First-principles data

Task: estimate the r2SCAN+rVV10 result for the reaction [C6H5N]H* + ZnEt2 → [C6H5N]ZnEt* + C2H6 (ZnEt2 = diethylzinc) at a full inhibitor layer of aniline (bound by aniline + OH* → C6H6N* + H2O; 4.2 per nm²) on amorphous HfO2 with 6.7 OH/nm² (simulation cell cross-section 1.19 nm²) (remark: not checked against measurements; one patch of a glass that a learned potential made).
Answer: transition-state energy (relative to the separated reactants) 1.05 eV, activation barrier (from the adsorbed state) 1.68 eV, reaction energy (from the separated reactants to the adsorbed products) -0.47 eV and reaction energy (from the separated reactants to the separated products) -0.44 eV

Task: estimate the optB88-vdW//r2SCAN+rVV10 result for the reaction Ru(tmm)(CO)3 → Ru(tmm)(CO)2* + CO (Ru(tmm)(CO)3 = tricarbonyl(trimethylenemethane)ruthenium) at a full inhibitor layer of 3-hexyne (bound by hexyne + H* → C6H11*; 3.1 per nm²), less one molecule per cell, on TiN(111), with a full layer of O in the places of the next N, and H on one O in three (1.62 nm² cell) (remark: not checked against measurements; a spectator ligand has slipped on or left its metal; from a constrained structure, not a true saddle; the true top may be higher).
Answer: transition-state energy (relative to the separated reactants) 2.27 eV, activation barrier (from the adsorbed state) 2.92 eV and shift of the transition-state energy by the inhibitor (inhibited less uninhibited surface, each at its best site) 1.36 eV

Task: estimate the r2SCAN+rVV10 result for the reaction [C4H9S]* + Ta(NtBu)(NMe2)3 → NMe2* + [C4H9S]Ta(NtBu)(NMe2)2 (Ta(NtBu)(NMe2)3 = (tert-butylimido)tris(dimethylamido)tantalum) at a full inhibitor layer of butanethiol (bound by BuSH → C4H9S* + ½ H2; 6.1 per nm²) on bare W(110) (1.48 nm² cell) (remark: not checked against measurements; an inhibitor lifts off the surface, over an unknown barrier; from a constrained structure, not a true saddle).
Answer: transition-state energy (relative to the separated reactants) 8.93 eV and activation barrier (from the adsorbed state) 9.53 eV

Task: estimate the rev-vdW-DF2//r2SCAN+rVV10 result for the reaction [C6H6N]* + SiH(NMe2)3 → NMe2* + [C6H6N]SiH(NMe2)2 (SiH(NMe2)3 = tris(dimethylamino)silane) at a full inhibitor layer of aniline (bound by aniline → C6H6N* + ½ H2; 5.4 per nm²), less one molecule per cell, on bare Cu(111) (1.48 nm² cell) (remark: not checked against measurements; a lower path may exist; a surface atom is drawn up, over an unknown barrier; an inhibitor lifts off the surface, over an unknown barrier; from a constrained structure, not a true saddle).
Answer: transition-state energy (relative to the separated reactants) 3.66 eV and activation barrier (from the adsorbed state) 4.15 eV

Task: estimate the rev-vdW-DF2//r2SCAN+rVV10 result for the reaction MoCl5 → MoCl4* + Cl* at a full inhibitor layer of (dimethylamino)trimethylsilane (bound by SiMe3(NMe2) + H* → SiC3H9* + C2H7N; 2.7 per nm²), less one molecule per cell, on amorphous MoO3 surface bearing 4.1 OH groups per square nanometer, a model of the native oxide on Mo metal (simulation cell cross-section 1.46 nm²) (remark: not checked against measurements; a structure isn't fully relaxed; a surface atom is drawn up, over an unknown barrier; from a constrained structure, not a true saddle; one patch of a glass that a learned potential made).
Answer: transition-state energy (relative to the separated reactants) 0.09 eV, activation barrier (from the adsorbed state) 1.12 eV and shift of the transition-state energy by the inhibitor (inhibited less uninhibited surface, each at its best site) 0.84 eV

Q: What does rev-vdW-DF2//r2SCAN+rVV10 give for the reaction Ru(tmm)(CO)3 → Ru(tmm)(CO)2* + CO (Ru(tmm)(CO)3 = tricarbonyl(trimethylenemethane)ruthenium) at a full inhibitor layer of (dimethylamino)dimethyl(3,3,3-trifluoropropyl)silane (bound by SiMe2(C2H4CF3)(NMe2) + H* → SiC5H10F3* + C2H7N; 2.1 per nm²), less one molecule per cell, on amorphous SiO2 with 4.1 OH/nm² (simulation cell cross-section 1.45 nm²) (remark: not checked against measurements; one patch of a glass that a learned potential made; the slab has a lower form)?
A: The transition-state energy (relative to the separated reactants) is 1.28 eV, the activation barrier (from the adsorbed state) is 1.88 eV, the shift of the transition-state energy by the inhibitor (inhibited less uninhibited surface, each at its best site) is 0.19 eV, the reaction energy (from the separated reactants to the adsorbed products) is 1.06 eV and the reaction energy (from the separated reactants to the separated products) is 1.15 eV.

Task: estimate the rev-vdW-DF2//r2SCAN+rVV10 result for the reaction [C4H9S]* + CCTBA → [C4H9S]Co2(CO)5(C6H10)* + CO (CCTBA = dicobalt hexacarbonyl tert-butylacetylene) at a full inhibitor layer of butanethiol (bound by BuSH → C4H9S* + ½ H2; 5.7 per nm²) on bare Ru(0001) (1.57 nm² cell) (remark: not checked against measurements; from a constrained structure, not a true saddle).
Answer: transition-state energy (relative to the separated reactants) 7.13 eV and activation barrier (from the adsorbed state) 7.74 eV

Q: What does r2SCAN+rVV10 give for the reaction Ge-H* + MoOCl4 → Ge-Cl* + MoHOCl3 on hydrogen-passivated Si0.5Ge0.5(100)-(2×1) surface with a single H on every dimer atom (simulation cell cross-section 1.22 nm²) (remark: this method missed its lab check on barriers; one random arrangement of the alloy)?
A: The transition-state energy (relative to the separated reactants) is 0.00 eV.